Calculated properties

Sr6ScAl(BO3)6 (R-3) by r²SCAN -> electrons per atom (filled shells, Sc 3d) 1.1, band centre from the valence band top (filled shells, Sc 3d) -2.95 eV, electrons per atom (filled shells, Al 3p) 0.7, band centre from the valence band top (filled shells, Al 3p) -4.92 eV, electrons per atom (filled shells, B 2p) 1.0, band centre from the valence band top (filled shells, B 2p) -4.09 eV